At the r²SCAN+rVV10 level, the reaction W-O + NH3 → W-NH2 + H-O of one molecule with one W-O bond in amorphous phase of WO3 (at a representative 1.7 Å bond between W and O, attacked W bonded to 5 O, the O that leaves bonded to 1 W) (remark: a learned potential made the glass; its cells are open ones, with large voids; the attacked bond doesn't fully break) shows a zero-point vibrational energy (ZPVE) correction to the saddle-point energy relative to the free molecule and the gas-free glass of -0.05 eV and a reaction-energy zero-point correction ΔZPE (free gas and pristine glass as reference) of 0.05 eV.